DFT results

Formula	Case	Method	Remark	Reactive adsorption energy from the gas (negative if exothermic) [eV]
WCl<sub>5</sub>/monoclinic ZrO<sub>2</sub>(-111) adsorption system, bare surface	coverage 0.75 per nm², reacted: split into WCl4 (on O and Zr) and Cl (on Zr), 1 W-Cl bond opened	RPBE-D3//r2SCAN+rVV10	not checked against measurements; other products may be lower	-3.00